{"formula": "Si0.5Ge0.5(100) fully covered by OH–Si–Ge–H dimers, with the adsorbates on alternating sides of the row", "case": "etch step (*Ge)2(*GeH)Si(OH) + HF(g) → (*Ge)(*GeH)SiF(OH) + *GeH (HF breaking the Si-Ge back bond), at the Si that starts bonded to O at 1.66, Ge at 2.38, Ge at 2.39 and Ge at 2.46 Å, whose 2.38 Å bond breaks, 1.22 nm² cell", "xc": "r2SCAN+rVV10", "remark": "this method missed its lab check on barriers; one random arrangement of the alloy", "activation energy from the adsorbed state [eV]": 1.73, "transition state energy ETS referenced to the free reactants [eV]": 1.03, "backward activation energy Ea,b [eV]": 1.76}
{"formula": "(101) face of α-cristobalite (SiO2) bearing 4.9 single silanols (≡Si–OH) per square nanometre", "case": "reaction O-BEt2* + NH3 → O-BEt(NH2)* + C2H6 (co-reactant's ligand exchange; following O-H* + BEt3 → O-BEt2* + C2H6; the grafted B is bonded to one O of the surface), 1.63 nm² cell", "xc": "HSE06-D3(BJ)//r2SCAN+rVV10", "remark": "r2SCAN+rVV10 missed its lab check on barriers", "activation energy from the adsorbed state [eV]": 1.53, "transition state energy ETS referenced to the non-interacting reactants [eV]": 0.64, "Ea,rev (from adsorbed products) [eV]": 1.83}
{"formula": "Ge(111):H (1 H per top Ge)", "case": "etch step (*Ge)2GeF2 + HCl(g) → (*Ge)GeClF2 + *GeH (HCl breaking the Ge-Ge back bond; once the site has reacted with 1 HF), 1.25 nm² cell", "xc": "rev-vdW-DF2//r2SCAN+rVV10", "remark": "r2SCAN+rVV10 missed its lab check on barriers", "activation energy from the adsorbed state [eV]": 1.54, "transition state energy ETS referenced to the free reactants [eV]": 1.23, "backward activation energy Ea,b [eV]": 1.35}
{"formula": "hydroxylated m-HfO2(-111) with 2.3 terminal and 2.3 bridging OH per nm²", "case": "reaction O-H* + BCl3 → O-BCl2* + HCl (first ligand exchange), 1.31 nm² cell", "xc": "HSE06-D3(BJ)//r2SCAN+rVV10", "remark": "r2SCAN+rVV10 missed its lab check on barriers; a higher saddle may lie on the way; other bonds change too; the saddle may be that of another motion", "activation energy from the adsorbed state [eV]": 0.86}
{"formula": "Si(111), with one H on each top Si atom", "case": "etch step (*Si)3SiI + HI(g) → (*Si)2SiI2 + *SiH (HI breaking the Si-Si back bond), 1.15 nm² cell", "xc": "HSE06-D3(BJ)//r2SCAN+rVV10 with a ωB97M-V cluster correction", "remark": "r2SCAN+rVV10 missed its lab check on barriers", "activation energy from the adsorbed state [eV]": 2.13, "transition state energy ETS referenced to the free reactants [eV]": 1.90, "backward activation energy Ea,b [eV]": 1.31, "overall activation barrier ΔE‡ (largest uphill difference between any state and a subsequent one) [eV]": 2.13}
{"formula": "β-Si3N4(0001) terminated with 6.0 NH2 and 6.0 NH groups per nm²", "case": "reaction N-H* + Sn(iPr)(NMe2)3 → N-Sn(iPr)(NMe2)2* + HNMe2 (first ligand exchange), 1.50 nm² cell", "xc": "r2SCAN+rVV10", "remark": "this method missed its lab check on barriers", "activation energy from the adsorbed state [eV]": 1.07, "transition state energy ETS referenced to the non-interacting reactants [eV]": 0.13, "Ea,rev (from adsorbed products) [eV]": 0.33}